Calculated properties

hexagonal Ti₄AuC₂As (space group P6̄m2) | PBEsol (remark: without LO-TO splitting) | highest-frequency Γ mode without LO–TO splitting 622 cm^-1
orthorhombic CoPt₅ (space group Cmmm) | MEAM (force field) (remark: without LO-TO splitting) | highest-frequency Γ mode without LO–TO splitting 199 cm^-1
monoclinic Hf₂NbWC₄ (space group C2/m) | PBEsol (remark: without LO-TO splitting) | highest-frequency Γ mode without LO–TO splitting 699 cm^-1
monoclinic BaScCuSe₃ (space group P2₁/m) | PBEsol (remark: without LO-TO splitting) | highest-frequency Γ mode without LO–TO splitting 260 cm^-1
Ga4SeS3 (space group C2/m) | PET-OMat-S+D3(BJ) (machine-learned potential) (remark: without LO-TO splitting) | highest-frequency Γ mode without LO–TO splitting 353 cm^-1
La2Sc2Sb2P (space group I4/mmm) | PBEsol (remark: without LO-TO splitting) | highest-frequency Γ mode without LO–TO splitting 521 cm^-1
orthorhombic Co₂NiAgAl₄ (space group Cmmm) | PET-OMat-S (machine-learned potential) (remark: without LO-TO splitting) | highest-frequency Γ mode without LO–TO splitting 370 cm^-1
Ba3Zn4Ge2 (space group C2/m) | PBEsol (remark: without LO-TO splitting) | highest-frequency Γ mode without LO–TO splitting 200 cm^-1
monoclinic TaNi₄Ga (space group C2/m) | MACE-MPA-0 (machine-learned potential) (remark: without LO-TO splitting) | highest-frequency Γ mode without LO–TO splitting 225 cm^-1
orthorhombic Ca₂PdCuAl₄ (space group Amm2) | PBEsol (remark: without LO-TO splitting) | highest-frequency Γ mode without LO–TO splitting 326 cm^-1
trigonal Mo₂Al (space group P3̄m1) | PBEsol (remark: without LO-TO splitting) | highest-frequency Γ mode without LO–TO splitting 308 cm^-1
orthorhombic Sc₂SbS (space group Pnma) | PET-MAD-S 1.6 (machine-learned potential) (remark: without LO-TO splitting) | highest-frequency Γ mode without LO–TO splitting 335 cm^-1
tetragonal Y₅Pd₄In (space group P4/mmm) | MACE-MPA-0 (machine-learned potential) (remark: without LO-TO splitting) | highest-frequency Γ mode without LO–TO splitting 142 cm^-1
Pd3CuZn (space group Cmcm) | PET-OMat-S (machine-learned potential) (remark: without LO-TO splitting) | highest-frequency Γ mode without LO–TO splitting 219 cm^-1
hexagonal ordered InSe₀.₅S₀.₅ (space group P6₃mc) | PET-OMat-S+D3(BJ) (machine-learned potential) (remark: without LO-TO splitting) | highest-frequency Γ mode without LO–TO splitting 275 cm^-1
monoclinic La₂YIn₃Te₆ (space group C2/m) | PBEsol (remark: without LO-TO splitting) | highest-frequency Γ mode without LO–TO splitting 156 cm^-1
Ti2Pd2InBi (space group I-42d) | PBEsol (remark: without LO-TO splitting) | highest-frequency Γ mode without LO–TO splitting 232 cm^-1
cubic Mn₂FeGe (space group F4̄3m) | PET-OMat-S (machine-learned potential) (remark: without LO-TO splitting) | highest-frequency Γ mode without LO–TO splitting 259 cm^-1
MoCo2Al (space group P4/mmm) | PBEsol (remark: without LO-TO splitting) | highest-frequency Γ mode without LO–TO splitting 355 cm^-1
tetragonal PoGa₂Se₄ (space group I4/m) | PET-MAD-S 1.6 (machine-learned potential) (remark: without LO-TO splitting) | highest-frequency Γ mode without LO–TO splitting 278 cm^-1
CrIr2 (space group Cmcm) | PBEsol (remark: without LO-TO splitting) | highest-frequency Γ mode without LO–TO splitting 289 cm^-1
SrPdP (space group I41md) | PBEsol (remark: without LO-TO splitting) | highest-frequency Γ mode without LO–TO splitting 314 cm^-1
rhombohedral LaAg₂Zn (space group R3̄m) | PET-OMat-S (machine-learned potential) (remark: without LO-TO splitting) | highest-frequency Γ mode without LO–TO splitting 144 cm^-1
tetragonal Rh₃Ni₄ (space group I4/mmm) | PBEsol (remark: without LO-TO splitting) | highest-frequency Γ mode without LO–TO splitting 268 cm^-1
rhombohedral ordered In₀.₆Al₀.₄P₀.₈Sb₀.₂ (space group R3m) | PBEsol (remark: without LO-TO splitting) | highest-frequency Γ mode without LO–TO splitting 433 cm^-1
cubic PtGaGe (space group F4̄3m) | MACE-MPA-0 (machine-learned potential) (remark: without LO-TO splitting) | highest-frequency Γ mode without LO–TO splitting 160 cm^-1
hexagonal Sc₆Sn₂Si (space group P6̄2m) | PBEsol (remark: without LO-TO splitting) | highest-frequency Γ mode without LO–TO splitting 334 cm^-1
tetragonal AgZn₂GaS₄ (space group I4̄2m) | PBEsol (remark: without LO-TO splitting) | highest-frequency Γ mode without LO–TO splitting 358 cm^-1
orthorhombic ordered Cd₀.₂Hg₀.₈S₀.₄Se₀.₆ (space group Imm2) | PET-OMat-S+D3(BJ) (machine-learned potential) (remark: without LO-TO splitting) | highest-frequency Γ mode without LO–TO splitting 247 cm^-1
hexagonal W₂MoN₃ (space group P6̄m2) | PBEsol (remark: without LO-TO splitting) | highest-frequency Γ mode without LO–TO splitting 507 cm^-1
tetragonal MgY₂Sc (space group P4/mmm) | PBEsol (remark: without LO-TO splitting) | highest-frequency Γ mode without LO–TO splitting 218 cm^-1
trigonal Ti₆In₂O (space group P3̄m1) | MACE-MPA-0 (machine-learned potential) (remark: without LO-TO splitting) | highest-frequency Γ mode without LO–TO splitting 442 cm^-1